DFT results

[r²SCAN+rVV10 on rev-vdW-DF2 geometries] pristine (111) facet of Al, ordered monolayer of the thiol C11H25NS (R-SH → RS* + ½ H2, R = 11-aminoundecyl), packing density 4.15 molecules/nm², 2 per supercell (remark: not checked against measurements): substrate work function before coating = 4.15 eV